Simulation summary

At the DFT-PBEsol level, a TiTaSi$_{4}$(010) slab (Amm2) (3.5 Å thick) shows a work function Φ of 4.71 eV.
According to DFT-PBE, a fluorite-type CoSi$_{2}$(110) slab (9.4 Å thick) has a work function Φ of 4.92 eV. When CoSi2 (Fm-3m) is measured, the work function is 4.4 eV.
According to DFT-PBEsol, a PbSi$_{3}$CGe$_{3}$(010) slab (Cm) (3.8 Å thick) has a work function Φ of 4.88 eV.
At the optB88-vdW level, a CoPtNi(010) slab (Imm2) (8.9 Å thick) shows a work function Φ of 4.95 eV.
At the WC level, a FeB-type HfSi(001) slab (7.8 Å thick) shows a work function Φ of 4.21 eV.
At the PBE+D3(BJ) level, a 2D form of Zr$_{2}$S$_{2}$SeTe (Pm) (1L) shows a work function Φ of 4.94 eV.
According to DFT-PBEsol, a Ta$_{2}$NbN$_{3}$(010) slab (Amm2) (5.9 Å thick) has a work function Φ of 4.30 eV.
According to DFT-PBE, a bcc Au(111) slab (16.2 Å thick) has a work function Φ of 5.02 eV. When Au (fcc, Fm-3m) is measured, the work function is 5.26 eV (single crystal, (111) face).